Simulation summary

PBEsol+DMFT at 600 K, paramagnetic run on hexagonal MnCsBr3 [No. 194] finished: largest equal-time local moment ⟨m_z²⟩^(1/2) from dynamical mean-field theory (DMFT) = 4.86 μ_B, maximum persistent local magnetic moment along one axis in the paramagnetic state (DMFT) = 4.8 μ_B, paramagnetic DFT+DMFT gap = 4.2 eV